LC-ωPBE predicts that Cs4Se2TeS3 [Cc] (P1 order with 38% unlike pairs) (remark: doubtful: it includes the strain energy of another functional's geometry) has an energy relative to the P1 order with 75% unlike pairs of -0.037 meV/atom.
Hartree-Fock predicts that As5P3 [P1] (P1 order with 58% unlike pairs) (remark: doubtful: it includes the strain energy of another functional's geometry) has an energy relative to the P1 order with 75% unlike pairs of -6.624 meV/atom.